DFT results

HSE06 on r²SCAN geometries predicts that an O atom (bonded to 1 In, 1 Ga and 2 Zn; 2.74 Å from the defect) at an O vacancy (charge 0; the missing O was bonded to 1 Ga and 2 Zn; nearest metals Ga at 1.5 Å, Zn at 1.7 Å, Zn at 1.9 Å, Ga at 2.7 Å and Ga at 2.7 Å) in amorphous InGaZnO4 (cooled at 270 K/ps) (remark: such values missed their lab check; a learned potential made the glass; includes a lasting rearrangement of the glass) has a C_Q (e²qQ/h) of ¹⁷O of 3.18 MHz.